Calculations on W2TeSe3 (P-3m1) with r²SCAN+rVV10 yield a calculated band gap of 0.50 eV.
Calculations on GaDyO3 (Ia-3, cubic) with HSE06 (remark: 4f levels left out) yield a calculated band gap of 5.10 eV.
With r²SCAN+rVV10, we obtain for RaSn12Te13 (P1) a calculated band gap of 0.50 eV.
Calculations on HClP7F35 (Amm2, orthorhombic) with DD-r²SCANH yield a calculated band gap of 11.31 eV.
With G0W0 with spin-orbit coupling, we obtain for Zn3SiAs2S2 (P-4m2, tetragonal) a calculated band gap of 1.77 eV.
Calculations on Ga7Te10 (R32, rhombohedral) with HSE06 yield a calculated band gap of 1.59 eV.
With DD-RSH-CAM with spin-orbit coupling, we obtain for LiBe2GaSe4 (I-4) a calculated band gap of 3.52 eV.
Calculations on Mg3BaKAs3 (P4/nmm, tetragonal) with HSE06 yield a calculated band gap of 1.42 eV.